Calculated properties

| Crystal | Symmetry | expt. | Functional | Remark | Formation energy [eV per atom] |
|---|---|---|---|---|---|
| BrCsF | I4/mmm, No. 139 | - | HSE06 | - | -1.89 |
| Y2S2Te | P-3m1 | - | LDA | - | -1.98 |
| Ba2GeHg | Fm-3m, No. 225 | - | HSE06 | doubtful: it includes the strain energy of another functional's geometry | -0.58 |
| Ca2Ge6PdPt | Amm2, No. 38 | - | r2SCAN | - | -0.54 |
| ordered YOCl0.5Br0.5 | P4mm, No. 99 | - | SOGGA | - | -3.09 |
| ordered Hg0.25Zn0.75S | Cm, No. 8 | - | AM05 | - | -0.57 |
| CsSe3V | C2221, No. 20 | - | PET-OMat-S (machine-learned potential) | - | -0.87 |
| Fe2S3Y | P-3m1, No. 164 | - | TM | not the ground state | -0.87 |
| PbSSe2Sn3Te | Pmm2, No. 25 | - | r2SCAN | - | -0.42 |
| lead(II) oxalate | C2/c, No. 15 | PbC2O4 (P-1): formation enthalpy -851.4 kJ/mol, or -1.261 eV/atom (298 K) | rVV10 | - | -1.35 |
| BaPtSiSr | R3m, No. 160 | - | MACE-MPA-0 (machine-learned potential) | - | -0.68 |
| Cu4ScY | C2/m, No. 12 | - | r2SCAN | - | -0.20 |
| PbSiTi10 | C2/m, No. 12 | - | r²SCAN+SOC | - | -0.16 |
| CoSi | Immm | CoSi (P213): formation enthalpy -100.3 kJ/mol | r2SCAN | - | -0.34 |
| Cu2GeSSe2 | Cmc21, No. 36 | - | PET-OMat-S (machine-learned potential) | - | -0.25 |
| Cd2GaPd | Fmmm, No. 69 | - | LDA | doubtful: it includes the strain energy of another functional's geometry | -0.19 |
| ordered YIn0.5Al0.5 | Amm2, No. 38 | - | r2SCAN | - | -0.55 |
| AsBi3Se6 | R3m, No. 160 | - | r²SCAN+D3(BJ) | - | -0.33 |
| In4O9Sr3 | R3, No. 146 | - | HSE06 | - | -2.04 |
| MnNi4 | Immm, No. 71 | - | HSE06 | doubtful: it relaxed to a cell whose proportions differ from the given one's by over 8% | -0.18 |
| MgCd2Zn3O6 | P3m1 | - | r²SCAN+D3(BJ)-ATM | doubtful: it includes the strain energy of another functional's geometry | -1.64 |
| Rh5Ta | Cmmm, No. 65 | - | LDA | doubtful: it includes the strain energy of another functional's geometry | -0.39 |
| Mo2GaC | R3m | - | PBEsol | - | -0.19 |
| AlBiO3 | R-3, No. 148 | - | LDA | - | -2.43 |